Crystal & Symmetry & Theory & Lowest optical phonon at the zone centre (negative if imaginary) [cm⁻¹] \\
\hline
InGaBAlP4 & Pm & GGA-PBEsol & 57.82 \\